delafossite cuprous aluminate (R-3m); GW (G0W0 from PBE); calculated E_gap: 2.93 eV